Computed values

[HSE] yttrium gallium aluminum nitride (YGaAl6N8) in P-42m, tetragonal, neutral N vacancy defect (VN) (next to 3 Al and 1 Y), 32-site supercell (remark: doubtful: a hybrid seldom loses a moment, so this one has probably kept a false state from its start): calculated widest gap near the Fermi level = 1.803 eV, calculated gap between filled and empty levels = 0.000 eV, net spin moment of the cell = 0.000 μB, largest spin moment on one atom = 0.000 μB
[HSE] orthorhombic YTiO3, W incorporated on the Ti sublattice (WTi), substituted fraction x = 1/8: calculated widest gap near the Fermi level = 1.460 eV, calculated gap between filled and empty levels = 1.460 eV, net spin moment of the cell = 10 μB; vs measured: undoped YTiO3 (Pnma): band gap 1.0 eV (Mott gap, approximate)
[r2SCAN+rVV10] KTO in C2/m, monoclinic: calculated widest gap near the Fermi level = 4.564 eV, calculated gap between filled and empty levels = 4.564 eV; vs measured: KTaO3 (cubic perovskite, Pm-3m): band gap 3.57 eV (electroreflectance)
[GGA-PBEsol] lanthanum scandium bismuth oxide (LaScBi2O6) in R3, rhombohedral: calculated widest gap near the Fermi level = 2.985 eV, calculated gap between filled and empty levels = 2.985 eV
[HSE] HfTi2O6 in Cm, neutral Ti vacancy (site 2 of 2), 36-atom cell (remark: doubtful: the cell isn't fully relaxed): calculated widest gap near the Fermi level = 2.063 eV, calculated gap between filled and empty levels = 2.063 eV, net spin moment of the cell = 4 μB, largest spin moment on one atom = 0.821 μB
[RS-DDH] Sr3MoO6 in R-3, neutral O vacancy (site 1 of 2), 40-atom cell (remark: doubtful): calculated widest gap near the Fermi level = 2.356 eV
[HSE] MgCd4Se2Te3 in Cm, neutral Cd vacancy (next to 3 Se and 1 Te), 30-atom cell (remark: doubtful: the moment doesn't fit the electron count, so bands are partly filled on this k-mesh): calculated widest gap near the Fermi level = 1.405 eV, calculated gap between filled and empty levels = 0.000 eV, net spin moment of the cell = 1 μB, largest spin moment on one atom = 0.321 μB
[HSE] lead cadmium sulfide (Pb5CdS6) in P-3m1, trigonal, In incorporated on the Cd sublattice (InCd), substituted fraction x = 1/4: calculated widest gap near the Fermi level = 0.753 eV, calculated gap between filled and empty levels = 0.000 eV
[HSE] berndtite (tin(IV) sulfide) in P-3m1, trigonal: calculated widest gap near the Fermi level = 2.318 eV, calculated gap between filled and empty levels = 2.318 eV; vs measured: band gap 2.1 eV (n-type)
[r2SCAN+rVV10] magnesium metasilicate post-perovskite, Ca incorporated on the Mg sublattice (CaMg), substituted fraction x = 1/12: calculated widest gap near the Fermi level = 5.910 eV, calculated gap between filled and empty levels = 5.910 eV; vs measured: undoped MgSiO3 (enstatite, Pbca): band gap 8.8 eV (300 K, normal-incidence specular reflectance)
[HSE] Cs4AuHCl2 in P2/m, monoclinic, Se incorporated on the Cl sublattice (SeCl) (site 1 of 2), substituted fraction x = 1/8: calculated widest gap near the Fermi level = 2.213 eV, calculated gap between filled and empty levels = 0.991 eV, net spin moment of the cell = 1 μB, largest spin moment on one atom = 0.866 μB
[HSE] In5As3S3 in Pm, Zn substituting for In (next to 4 As), 1 in 15: calculated widest gap near the Fermi level = 0.767 eV, calculated gap between filled and empty levels = 0.000 eV
[HSE] Ga4BAs5 in I-4, neutral As vacancy (next to 4 Ga), 40-atom cell: calculated widest gap near the Fermi level = 0.903 eV, calculated gap between filled and empty levels = 0.000 eV
[r²SCAN] SnGe3O8 in P2/m, monoclinic, neutral O vacancy defect (VO) (site 3 of 4), 48-site supercell: calculated widest gap near the Fermi level = 1.543 eV, calculated gap between filled and empty levels = 1.543 eV
[DD-r2SCANH] chalcopyrite copper aluminum sulfide, Pd incorporated on the Al sublattice (PdAl), substituted fraction x = 1/8 (remark: doubtful: the run may have ended in a false, metastable or unconverged electronic or spin state): calculated widest gap near the Fermi level = 2.304 eV, calculated gap between filled and empty levels = 0.000 eV, net spin moment of the cell = 1 μB, largest spin moment on one atom = 0.432 μB; vs measured: undoped CuAlS2 (I-42d): band gap 3.58 eV (single crystal, A exciton series limit, low temperature, exciton reflectivity)
[GGA-PBEsol] zincblende zinc(II) oxide, H incorporated on the O sublattice (HO), doped with 25% hydrogen: calculated widest gap near the Fermi level = 2.007 eV, calculated gap between filled and empty levels = 0.000 eV; vs measured: undoped ZnO (zinc blende, F-43m): band gap 3.27 eV
[GW (G0W0@PBEsol)] Ge4SeTe3 in Cm: calculated widest gap near the Fermi level = 0.445 eV, calculated gap between filled and empty levels = 0.445 eV
[DD-r2SCANH] tetragonal SiS2 in I-42d, Rh substituting for Si, 1 in 8: calculated widest gap near the Fermi level = 1.632 eV, net spin moment of the cell = 1 μB, largest spin moment on one atom = 0.590 μB
[HSE] indium gallium selenide (InGa3Se4), neutral Se vacancy defect (VSe) (site 2 of 4) in a sheet, 32-site supercell: calculated widest gap near the Fermi level = 1.469 eV, calculated gap between filled and empty levels = 1.469 eV
[GGA-PBEsol] indium gallium aluminum arsenide (InGaAl4As6) in P3m1, trigonal: calculated widest gap near the Fermi level = 0.536 eV, calculated gap between filled and empty levels = 0.536 eV
[HSE] K4AuCl3 in Pm-3m, Te substituting for Cl, 1 in 12: calculated widest gap near the Fermi level = 2.700 eV, calculated gap between filled and empty levels = 1.153 eV, net spin moment of the cell = 1 μB, largest spin moment on one atom = 0.548 μB
[GGA-PBEsol] GeSi11 in P31m, trigonal: calculated widest gap near the Fermi level = 0.287 eV, calculated gap between filled and empty levels = 0.287 eV
[HSE] molybdenum tin sulfide (Mo2SnS6) in P3m1, trigonal, neutral Sn-on-S antisite defect (SnS) (site 4 of 6), 36-site supercell: calculated widest gap near the Fermi level = 0.332 eV, calculated gap between filled and empty levels = 0.332 eV
[HSE] Cd4HgS4Se in P1, triclinic, As incorporated on the S sublattice (AsS) (site 4 of 4), substituted fraction x = 1/16: calculated widest gap near the Fermi level = 1.177 eV